| Formula | Symmetry | Case | Theory | Remark | Result |
|---|---|---|---|---|---|
| free-standing (100) slab of antipolar orthorhombic (Pbca) HfO2 with 6 cation layers | - | indexed on a 10.0 × 5.2 × 5.0 Å cell, with 1 HCl taken up on each face per 26 Å² cell | one-shot HSE06 on r2SCAN+rVV10 orbitals and geometries | this method missed its lab check; sensitive to the arrangement of H; the k-mesh can miss a band edge | ionisation energy (from the bulk band edge, mean of both faces) 9.41 eV |
| F on O's site in amorphous InGaZnO4 | - | at an O site originally bonded to Ga at 1.83 Å, In at 2.11 Å, In at 2.18 Å, In at 2.27 Å, Fermi level at the conduction band minimum, against ½F2 and ½O2 | r2SCAN | a learned potential made the glass; not checked against measurements; one site in one model; in a larger cell the conduction band may take its electrons; includes a lasting rearrangement of the glass | formation energy (charge -1) 1.13 eV |
| the reaction cyclo[C(C(CH)(CH3))CHCHC(CH2)CHCH]* → cyclo[C(C(C)(CH3))CHCHC(CH2)CHCH]* + H* on Ru(10-11) | - | - | optB88-vdW//rev-vdW-DF2 | not checked against measurements | reaction energy (each species adsorbed separately) -0.25 eV |
| Si(001)-2×1 surface without adsorbates | - | band of the Si-H stretch of SiH bonded to three Si (one mode per cell) at the reacting site after the step SiH2Cl2(g) → SiHCl2* + H* (at the two atoms of one dimer (bare Si and bare Si)), 2.4 nm² cell | rev-vdW-DF2 | not checked against measurements; the product may have lower forms | infrared intensity (per cell, field normal to the surface) 9.1 km/mol |
| the bcc Mo(110) / 7.1 S atoms per nm² / bcc Mo(110) junction | - | listed from the bottom up, close-packed rows parallel | LAK + Landauer transport | the same calculation in r2SCAN missed its lab check on sharp joins of pure metals; an idealized interface | specific resistance 0.988 fΩ m²; mean electron reflection probability 52.5 %; Landauer conductance per area 0.5309 ×10¹⁵ S/m² |
| non-crystalline SiO2 with 4.1 surface OH groups per square nanometer | - | HfCl4 adsorbed on a full inhibitor layer of HCOOH (bound by HCOOH + OH* → CHO2* + H2O; 4.1 per nm²), less one molecule per cell,, 1.45 nm² cell | transition-state theory on ωB97M-V//r2SCAN+rVV10 | not checked against measurements; one patch of a glass that a learned potential made; the slab has a lower form; with estimated vibrations | Arrhenius activation energy of molecular desorption (250 °C) 1.25 eV; log10 of the rate constant of molecular desorption in s⁻¹ (150 °C) 2.9; log10 of the rate constant of molecular desorption in s⁻¹ (250 °C) 5.7; log10 of the rate constant of molecular desorption in s⁻¹ (350 °C) 7.6 |
| titanium aluminum nitride (TiAlN2) | I4_1/amd | diffusion of nitrogen-site tin via nitrogen vacancies, an ordered alloy | r2SCAN | not checked against measurements; activation energies built on it missed their lab check | migration barrier (along [010]) 3.82 eV; upper bound on the migration barrier (in all three dimensions) 3.88 eV; top of the highest hop in which the guest moves (above the lowest guest-vacancy pair) 2.43 eV |
| the reaction MoOCl3* → MoCl3* + O* on Si-terminated hexagonal MoSi2(10-11) | - | - | optB88-vdW//rev-vdW-DF2 | this method puts whole depositions too far uphill; the surface itself rearranges | reaction energy (each species adsorbed separately) -0.14 eV |
| β-Ga2O3 | C2/m | Be on Ga's site next to C on O's site, charge +3, at a 6-fold site of Ga and a 4-fold site of O, C1 but nearly Cs symmetry, local vibrational mode: the 2nd highest of 3 | HSE06 at r2SCAN's lattice | its lab check passed, but had no case like this | harmonic wavenumber 1323 cm-1 |
| aqueous cleavage of the Si-H bond of SiH-H on an edge of a ten-atom cage cut from silicon and capped with H, as on a (100) face (a cluster model of silicon) by HF2⁻ | - | 3 further explicit waters, etchant at 1 mol/L, associative path | PBE0-D3(BJ)/SMD//B3LYP-D4 | this method missed its lab check; a structure keeps a stray imaginary mode; the vibrations don't confirm a saddle | Gibbs energy of the first transition state relative to the separated reactants (Si-F forms, 25 °C) 112.6 kJ/mol |
| gaseous AsCl2 | - | name: arsenic dichloride | CCSD(T)//ωB97X-D3(BJ) | not checked against measurements; a ground state's spin is unsure | adiabatic electron affinity 1.79 eV; anion vertical detachment energy 1.93 eV |
| hydroxylated α-Al2O3(0001), with 15.3 bridging OH per nm² | - | surface O atom (bonded to H and 2 Al, and to Hf of the adsorbate; 0.1 Å above the adsorbate-free surface's top heavy atom; one of 2 alike) beside the adsorbed product of the step O-H* + Hf(OMe)4 → O-Hf(OMe)3* + MeOH, coverage 0.73 per nm² | HSE06 ΔSCF on r2SCAN+rVV10 geometries | its lab check passed, but had no case like this; the product may have lower forms | core-level O 1s binding energy (from the vacuum level of the adsorbate-free surface, calibrated to one measured line) 536.24 eV; core-level O 1s binding-energy shift (relative to the substrate's own line) 2.09 eV |